Computed values

* GaCaSr$_{2}$N$_{3}$ in P4/mmm, tetragonal: HSE06 calculated minimum direct band gap 0.363 eV
* Pd$_{3}$Ti$_{2}$Mg in P4/mmm, tetragonal: PBEsol+DMFT largest long-lived d-shell local moment in the paramagnetic state 0.384 Bohr magnetons, max. instantaneous d moment 1.688 Bohr magnetons, effective mass enhancement 1.313
* TiTe$_{2}$ in P6$_{3}$/mmc, hexagonal: vdW-DF2 ΔH$_{f}$ -0.6 eV/atom [experiment: TiTe2 (P-3m1): formation enthalpy -50.9 kcal/mol, or -0.736 eV/atom]
* Al$_{3}$RhTi$_{2}$ in P3m1, trigonal: HSE06 atomic volume 16 Å³/atom
* SnSiO$_{4}$ in Cmmm, orthorhombic, shear strain of +3% between the [001] and [010] directions: PBEsol (remark: without LO-TO splitting) highest optical phonon frequency at Γ 827 1/cm
* VInO$_{2}$ in R-3m, rhombohedral, shear strain of +1.5% between the [0001] and [1-100] directions: HSE06 DOS within ~0.2 eV of E$_{F}$ 0.033 states/eV per atom, electron spin polarization in an energy window around E$_{F}$ -25.12 %, maximum spin magnetic moment on a single atom 1.669 Bohr magnetons, total energy per atom referenced to zero strain 0.405 meV atom⁻¹, τ$_{shear}$ 0.654 GPa
* GaCd$_{2}$LiS$_{4}$ in I-42m, tetragonal: HSE06+BSE refractive index at λ = 589 nm from the Bethe–Salpeter equation 2.521
* GaNi$_{2}$Mg in P4/mmm, tetragonal: PET-OMat-S (machine-learned potential) ΔH$_{f}$ -0.3 eV/atom
* VRuZr$_{2}$N$_{4}$ in P3m1, trigonal: r2SCAN atomic volume 11 Å³/atom
* Nb2TaC3 in Immm: PET-MAD-S 1.6 (machine-learned potential) ΔH$_{f}$ -0.7 eV/atom
* Pt$_{3}$SnS$_{8}$ in C2/m, monoclinic: rVV10 lowest zone-center optical phonon frequency (negative if imaginary) 32.63 1/cm
* Li$_{2}$RbSbBr$_{6}$ in R-3, rhombohedral, -0.8% (0001) biaxial strain: HSE06 lowest zone-center optical phonon frequency (negative if imaginary) 37.96 1/cm
* Al3InS4Se2 in Cm: LAK calculated minimum direct band gap 3.058 eV
* SrPdH6 in R-3m: HSE06 calculated band gap 2.7 eV
* AlZrHf$_{2}$ in P4/mmm, tetragonal: MACE-MPA-0 (machine-learned potential) lowest zone-center optical phonon frequency (negative if imaginary) 99.59 1/cm
* CuAu in Pm-3m, cubic: MACE-MPA-0 (machine-learned potential) (remark: without LO-TO splitting) highest optical phonon frequency at Γ 164 1/cm